DFT results

According to PBEsol, In1 Se3 Zr2 in P-3m1 has a density of states N(E) averaged over approximately E_F ± 0.2 eV of 0.593 states/eV per atom.

According to LDA, SnGe6Pb in P3m1 has a density of states N(E) averaged over approximately E_F ± 0.2 eV of 0.258 states/eV per atom.

According to PBEsol, Bi2 Ga1 Tl1 in P4/mmm has a density of states N(E) averaged over approximately E_F ± 0.2 eV of 0.454 states/eV per atom.

At the LDA level, C2 Ge2 Si3 Ta1 in P3m1 shows a density of states N(E) averaged over approximately E_F ± 0.2 eV of 0.361 states/eV per atom.

According to PBE, Cd1 Ni1 Se2 in R3m has a density of states N(E) averaged over approximately E_F ± 0.2 eV of 0.788 states/eV per atom, an average electron speed at the Fermi level of 3.155 10⁵ m/s, a spin polarisation of the electronic states near the Fermi level of -28.34 % and a maximum atom-resolved spin moment of 0.687 μ_B.

At the PBEsol level, Ge2 Ni1 Pt1 in P2_1/m (+0.75% biaxial strain in the (001) plane) shows a density of states N(E) averaged over approximately E_F ± 0.2 eV of 0.341 states/eV per atom, a strain energy per atom of 1.015 meV atom⁻¹ and a mean in-plane stress (negative in compression) of 1.697 GPa.

According to LDA, MnMoN2 in P63/mmc has a density of states N(E) averaged over approximately E_F ± 0.2 eV of 0.474 states/eV per atom and a maximum atom-resolved spin moment of 1.812 μ_B.

At the PBEsol level, Hf1 Mo2 W2 Zr1 in Imm2 (at 3 GPa) shows a density of states N(E) averaged over approximately E_F ± 0.2 eV of 0.476 states/eV per atom.

According to r2SCAN, Cr1 Mo1 N4 W2 in P-3m1 (+1.5% uniaxial strain along [11-20], other dimensions held) (remark: doubtful) has a density of states N(E) averaged over approximately E_F ± 0.2 eV of 0.430 states/eV per atom.

According to PBE, Co3 Fe1 Ni3 Ru1 in P-4m2 (+2% uniaxial strain along [100]) has a density of states N(E) averaged over approximately E_F ± 0.2 eV of 1.151 states/eV per atom, a spin polarisation of the electronic states near the Fermi level of -18.29 %, a maximum atom-resolved spin moment of 2.749 μ_B, a strain energy per atom of 1.988 meV atom⁻¹ and a stress along the uniaxial loading direction (positive for tension) of 3.067 GPa.

According to PW91, Ge3 Sn1 in P3m1 (+4.5% shear strain between [1-100] and [0001]) has a density of states N(E) averaged over approximately E_F ± 0.2 eV of 0.094 states/eV per atom.

According to PBE, dititanium trioxide (Ti2O3) in R-3c (on the lattice of V2O3) has a density of states N(E) averaged over approximately E_F ± 0.2 eV of 0.509 states/eV per atom.

According to PBE, Co2 Ru1 Ta1 in P4/mmm (+1.8% shear strain between [110] and [001]) has a density of states N(E) averaged over approximately E_F ± 0.2 eV of 1.067 states/eV per atom, an average electron speed at the Fermi level of 3.142 10⁵ m/s, a strain energy per atom of 2.226 meV atom⁻¹ and a shear stress of 3.067 GPa.

According to r2SCAN+D3(BJ), Hf1 Nb1 Se4 in P2/m (at 1 GPa) has a density of states N(E) averaged over approximately E_F ± 0.2 eV of 0.400 states/eV per atom.

At the PBE level, Hg5 Sb1 in R32 shows a density of states N(E) averaged over approximately E_F ± 0.2 eV of 0.397 states/eV per atom.

At the PBEsol level, a sheet of YCl (+1.2% biaxial strain in its plane) shows a density of states N(E) averaged over approximately E_F ± 0.2 eV of 1.684 states/eV per atom, a strain energy per atom of 2.550 meV atom⁻¹ and an avg. in-plane σ_2D (tension > 0) of 0.862 N/m.